First-principles data

According to r²SCAN, tetragonal ordered MgCuGe0.5Si0.5 (P4/nmm) has a resistivity at 300 K of 8.3 μΩ cm.